Simulation summary

α-cristobalite SiO2(101) surface with 4.9 single silanol groups per nm², surface Si atom (bonded to 3 O, and to S of the adsorbate; 1.4 Å below the adsorbate-free surface's top heavy atom) beside reacted atomic S (turned into HOS (with OH from the slab, on Si)), adsorbed at an areal density of 0.61/nm²
functional: r2SCAN on r2SCAN+rVV10 geometries
remark: other products may be lower
Bader charge on Si in the ground state: 3.10 e
QTAIM charge of Si in the presence of the core hole, including the hole's charge: 2.85 e

Si(100)-(2×1) with two Cl atoms per dimer, one at each end, surface Si atom (bonded to 3 Si, and to O of the adsorbate; 3.1 Å below the adsorbate-free surface's top heavy atom; one of 4 alike) beside reacted RuO4 (split into Ru (on Si) and 4 × O (on Si)), adsorbed at an areal density of 0.85/nm²
functional: r2SCAN on r2SCAN+rVV10 geometries
remark: other products may be lower
Bader charge on Si in the ground state: 0.56 e
QTAIM charge of Si in the presence of the core hole, including the hole's charge: -0.43 e
spread of the Si 2p3/2 initial-state shifts across like atoms (highest minus lowest): 0.11 eV